Computed values

BaSrAuBi (F-43m) / HSE06 / formation energy: -0.93 eV/atom
ZnAlBO4 (I-4) / AFQMC / cohesive energy: 5.779 eV/atom
Sc3RhZn2 (P4/mmm, #123) / LDA / density of states within about 0.4 eV of the Fermi level: 0.745 states/eV per atom
RbTl2NbSe4 (I-42m, #121), 1 GPa / MACE-MPA-0 (machine-learned potential) / volume: 31.3 Å³/atom